Simulation summary

## CaCdAl8O14 [#5]
MACE-MPA-0 (machine-learned potential) results
G_VRH: 45.72 GPa
aggregate Young's modulus Y (VRH): 121.0 GPa
largest normal-mode wavenumber at the simulation cell's Brillouin-zone center: 880.0 cm-1
Poisson's ratio from the Hill-averaged bulk and shear moduli: 0.324
longitudinal sound velocity v_l (polycrystalline): 7.373 km/s
v_t (polycrystal): 3.765 km/s

## Na2CdSnSe2S2 [#5]
MACE-MPA-0 (machine-learned potential) results
G_VRH: 8.12 GPa
aggregate Young's modulus Y (VRH): 22.13 GPa
largest normal-mode wavenumber at the simulation cell's Brillouin-zone center: 304.2 cm-1
ΔH_mix relative to Na2CdSnS4 (I-4) and Na2CdSnSe4 (I-4): 0.596 meV atom⁻¹
Poisson's ratio from the Hill-averaged bulk and shear moduli: 0.363
longitudinal sound velocity v_l (polycrystalline): 3.281 km/s

## CoCr2SnO6 [#146]
MACE-MPA-0 (machine-learned potential) results
G_VRH: 73.50 GPa
aggregate Young's modulus Y (VRH): 193.5 GPa
elastic stiffness coefficient c11: 282.7 GPa
elastic stiffness coefficient c12: 139.9 GPa
elastic stiffness coefficient c13: 125.1 GPa
elastic stiffness coefficient c33: 242.8 GPa

## Cs2K2Cu3Ag [Pmm2]
PET-OMAD-S (machine-learned potential) results
G_VRH: 4.98 GPa
aggregate Young's modulus Y (VRH): 12.99 GPa
largest normal-mode wavenumber at the simulation cell's Brillouin-zone center: 254.5 cm-1
ΔH_mix relative to Cs4Cu3Ag (Pmm2) and K4Cu3Ag (Pmm2): 13.72 meV atom⁻¹
Poisson's ratio from the Hill-averaged bulk and shear moduli: 0.305
longitudinal sound velocity v_l (polycrystalline): 2.162 km/s

## Ir4Sn7Pb [#215]
PET-MAD-S 1.6 (machine-learned potential) results
G_VRH: 33.40 GPa
aggregate Young's modulus Y (VRH): 90.59 GPa
largest normal-mode wavenumber at the simulation cell's Brillouin-zone center: 174.9 cm-1
ΔH_mix relative to IrSn2 (Fm-3m) and IrPb2 (Fm-3m): 8.088 meV atom⁻¹
Poisson's ratio from the Hill-averaged bulk and shear moduli: 0.356
longitudinal sound velocity v_l (polycrystalline): 3.619 km/s

## Mg2CoZn2Hg [C2/m]
PET-OMat-S (machine-learned potential) results
G_VRH: 37.56 GPa
aggregate Young's modulus Y (VRH): 96.76 GPa
Poisson's ratio from the Hill-averaged bulk and shear moduli: 0.288
longitudinal sound velocity v_l (polycrystalline): 4.188 km/s
v_t (polycrystal): 2.285 km/s
θ_D^el: 295.8 K

## Mg2Ge2PBi2As [C2]
MACE-MPA-0+D3(BJ) (machine-learned potential) results
remark: doubtful: it relaxed to a cell whose proportions differ from the given one's by over 8%
G_VRH: 6.91 GPa
aggregate Young's modulus Y (VRH): 19.67 GPa
largest normal-mode wavenumber at the simulation cell's Brillouin-zone center: 366.4 cm-1
Poisson's ratio from the Hill-averaged bulk and shear moduli: 0.423
longitudinal sound velocity v_l (polycrystalline): 3.075 km/s
v_t (polycrystal): 1.123 km/s

## Ba3Sc4O9 [#166]
rigid-ion Morse (force field) results
G_VRH: 64.24 GPa
aggregate Young's modulus Y (VRH): 165.5 GPa
elastic stiffness coefficient c11: 239.0 GPa
elastic stiffness coefficient c12: 88.10 GPa
elastic stiffness coefficient c13: 64.76 GPa
elastic stiffness coefficient c33: 258.1 GPa

## ScAl5N6 [#156]
PET-OMAD-S (machine-learned potential) results
G_VRH: 89.34 GPa
aggregate Young's modulus Y (VRH): 230.4 GPa
elastic stiffness coefficient c11: 324.9 GPa
elastic stiffness coefficient c12: 122.2 GPa
elastic stiffness coefficient c13: 111.2 GPa
elastic stiffness coefficient c33: 302.7 GPa

## YCuOSe [#129]
MACE-MPA-0 (machine-learned potential) results
G_VRH: 24.77 GPa
aggregate Young's modulus Y (VRH): 66.16 GPa
elastic stiffness coefficient c11: 146.6 GPa
elastic stiffness coefficient c12: 41.96 GPa
elastic stiffness coefficient c13: 41.21 GPa
elastic stiffness coefficient c33: 83.03 GPa

## LuSbS [#139]
MACE-MPA-0 (machine-learned potential) results
G_VRH: 32.43 GPa
aggregate Young's modulus Y (VRH): 83.05 GPa
elastic stiffness coefficient c11: 112.9 GPa
elastic stiffness coefficient c12: 58.36 GPa
elastic stiffness coefficient c13: 27.60 GPa
elastic stiffness coefficient c33: 116.7 GPa

## Hf2ZrTaTi8 [C2/m]
SevenNet-l3i5 (machine-learned potential) results
G_VRH: 19.35 GPa
aggregate Young's modulus Y (VRH): 54.90 GPa
largest normal-mode wavenumber at the simulation cell's Brillouin-zone center: 183.2 cm-1
ΔH_mix relative to HfZrTi4 (Immm) and HfTaTi4 (Immm): 6.172 meV atom⁻¹
Poisson's ratio from the Hill-averaged bulk and shear moduli: 0.418
longitudinal sound velocity v_l (polycrystalline): 4.297 km/s

## TaRuN2 [Pmma]
MACE-MPA-0 (machine-learned potential) results
G_VRH: 98.33 GPa
aggregate Young's modulus Y (VRH): 266.5 GPa
Poisson's ratio from the Hill-averaged bulk and shear moduli: 0.355
longitudinal sound velocity v_l (polycrystalline): 5.893 km/s
v_t (polycrystal): 2.793 km/s
θ_D^el: 431.3 K

## Ca2Pd2Zn [Immm]
PET-OMAD-S (machine-learned potential) results
G_VRH: 30.48 GPa
aggregate Young's modulus Y (VRH): 79.58 GPa
Poisson's ratio from the Hill-averaged bulk and shear moduli: 0.305
longitudinal sound velocity v_l (polycrystalline): 4.344 km/s
v_t (polycrystal): 2.300 km/s
θ_D^el: 278.9 K

## CuScSe2 [P4/mmm]
PET-OMat-S (machine-learned potential) results
G_VRH: 28.39 GPa
aggregate Young's modulus Y (VRH): 75.85 GPa
elastic stiffness coefficient c11: 119.5 GPa
elastic stiffness coefficient c12: 55.11 GPa
elastic stiffness coefficient c13: 50.59 GPa
elastic stiffness coefficient c33: 143.8 GPa

## GaB2As2Sb [#119]
GGA-PBEsol results
G_VRH: 72.55 GPa
aggregate Young's modulus Y (VRH): 174.7 GPa
elastic stiffness coefficient c11: 205.0 GPa
elastic stiffness coefficient c12: 24.84 GPa
elastic stiffness coefficient c13: 61.00 GPa
elastic stiffness coefficient c33: 183.1 GPa

## wolframite InNbO4
r²SCAN results
G_VRH: 68.47 GPa
aggregate Young's modulus Y (VRH): 182.6 GPa
Poisson's ratio from the Hill-averaged bulk and shear moduli: 0.333
longitudinal sound velocity v_l (polycrystalline): 6.641 km/s
v_t (polycrystal): 3.323 km/s
θ_D^el: 483.0 K

## TiSiO4 [#141]
PET-OMAD-S (machine-learned potential) results
G_VRH: 102.8 GPa
aggregate Young's modulus Y (VRH): 268.1 GPa
elastic stiffness coefficient c11: 393.2 GPa
elastic stiffness coefficient c12: 91.56 GPa
elastic stiffness coefficient c13: 168.8 GPa
elastic stiffness coefficient c33: 425.1 GPa

## Y3MoRu4 [P4/mmm]
PET-OMat-S (machine-learned potential) results
G_VRH: 48.76 GPa
aggregate Young's modulus Y (VRH): 130.0 GPa
elastic stiffness coefficient c11: 223.7 GPa
elastic stiffness coefficient c12: 91.46 GPa
elastic stiffness coefficient c13: 84.55 GPa
elastic stiffness coefficient c33: 199.3 GPa

## ordered Hg0.5Zn0.5S0.5Te0.5 [#24]
PET-MAD-S 1.6+D3(BJ) (machine-learned potential) results
G_VRH: 19.64 GPa
aggregate Young's modulus Y (VRH): 52.59 GPa
Poisson's ratio from the Hill-averaged bulk and shear moduli: 0.339
longitudinal sound velocity v_l (polycrystalline): 3.469 km/s
v_t (polycrystal): 1.714 km/s
θ_D^el: 192.3 K

## PdGa2 [#225]
PET-OMAD-S (machine-learned potential) results
G_VRH: 19.55 GPa
aggregate Young's modulus Y (VRH): 55.23 GPa
elastic stiffness coefficient c11: 121.2 GPa
elastic stiffness coefficient c12: 97.58 GPa
elastic stiffness coefficient c44: 27.36 GPa
Poisson's ratio from the Hill-averaged bulk and shear moduli: 0.413

## SrZnO2 [#63]
rigid-ion Morse (force field) results
remark: doubtful: the cell is unstable against strain in DFT
G_VRH: 30.76 GPa
aggregate Young's modulus Y (VRH): 83.51 GPa
Poisson's ratio from the Hill-averaged bulk and shear moduli: 0.357
longitudinal sound velocity v_l (polycrystalline): 5.015 km/s
v_t (polycrystal): 2.364 km/s
θ_D^el: 329.0 K

## Al2B2SbAs3 [#8]
MACE-MPA-0 (machine-learned potential) results
G_VRH: 32.11 GPa
aggregate Young's modulus Y (VRH): 84.51 GPa
Poisson's ratio from the Hill-averaged bulk and shear moduli: 0.316
empirical Vickers hardness estimate: 4.848 GPa
longitudinal sound velocity v_l (polycrystalline): 5.181 km/s
v_t (polycrystal): 2.687 km/s

## SrO [#194]
r²SCAN results
G_VRH: 49.12 GPa
aggregate Young's modulus Y (VRH): 124.7 GPa
elastic stiffness coefficient c11: 155.8 GPa
elastic stiffness coefficient c12: 68.07 GPa
elastic stiffness coefficient c13: 32.65 GPa
experiment: SrO (Fm-3m): Young's modulus = 142.3 GPa (300 K, Hill average of single-crystal elastic constants); SrO (rock salt, Fm-3m): shear modulus = 58.69 GPa (single crystal, 298 K, Hill average from single-crystal constants, ultrasonic pulse)

## LaSb2O4Cl [#123]
PET-OMat-S+D3(BJ) (machine-learned potential) results
G_VRH: 30.47 GPa
aggregate Young's modulus Y (VRH): 80.11 GPa
elastic stiffness coefficient c11: 168.1 GPa
elastic stiffness coefficient c12: 78.58 GPa
elastic stiffness coefficient c13: 28.91 GPa
elastic stiffness coefficient c33: 90.57 GPa

## NbTi3C2N2 [I4/mmm]
PET-OMAD-S (machine-learned potential) results
G_VRH: 165.6 GPa
aggregate Young's modulus Y (VRH): 406.8 GPa
elastic stiffness coefficient c11: 546.2 GPa
elastic stiffness coefficient c12: 98.37 GPa
elastic stiffness coefficient c13: 103.3 GPa
elastic stiffness coefficient c33: 544.2 GPa

## CaMg2Ag2 [#139]
PET-MAD-S 1.6 (machine-learned potential) results
G_VRH: 14.46 GPa
aggregate Young's modulus Y (VRH): 39.33 GPa
elastic stiffness coefficient c11: 51.23 GPa
elastic stiffness coefficient c12: 44.21 GPa
elastic stiffness coefficient c13: 39.25 GPa
elastic stiffness coefficient c33: 80.69 GPa

## Hg6Se4TeS [#8]
Stillinger-Weber (force field) results
G_VRH: 18.29 GPa
aggregate Young's modulus Y (VRH): 49.10 GPa
largest normal-mode wavenumber at the simulation cell's Brillouin-zone center: 329.3 cm-1
ΔH_mix relative to Hg3Se2Te (P3m1) and Hg3Se2S (P3m1): 0.532 meV atom⁻¹
Poisson's ratio from the Hill-averaged bulk and shear moduli: 0.342
longitudinal sound velocity v_l (polycrystalline): 3.055 km/s

## BaSr2GaO [#123]
SevenNet-0 (machine-learned potential) results
G_VRH: 21.74 GPa
aggregate Young's modulus Y (VRH): 55.55 GPa
elastic stiffness coefficient c11: 67.93 GPa
elastic stiffness coefficient c12: 32.28 GPa
elastic stiffness coefficient c13: 26.22 GPa
elastic stiffness coefficient c33: 69.83 GPa

## PbCd3Te4 [#8]
PET-OMAD-S (machine-learned potential) results
G_VRH: 7.90 GPa
aggregate Young's modulus Y (VRH): 21.51 GPa
Poisson's ratio from the Hill-averaged bulk and shear moduli: 0.362
longitudinal sound velocity v_l (polycrystalline): 2.394 km/s
v_t (polycrystal): 1.113 km/s
θ_D^el: 114.8 K

## IrPt2Ni [#47]
HSE results
remark: doubtful
G_VRH: 91.41 GPa
aggregate Young's modulus Y (VRH): 241.8 GPa
Poisson's ratio from the Hill-averaged bulk and shear moduli: 0.322
longitudinal sound velocity v_l (polycrystalline): 4.345 km/s
v_t (polycrystal): 2.224 km/s
θ_D^el: 304.9 K

## BaRhNiGa2 [#119]
PET-OMat-S (machine-learned potential) results
G_VRH: 23.89 GPa
aggregate Young's modulus Y (VRH): 62.23 GPa
elastic stiffness coefficient c11: 96.31 GPa
elastic stiffness coefficient c12: 37.95 GPa
elastic stiffness coefficient c13: 44.49 GPa
elastic stiffness coefficient c33: 51.45 GPa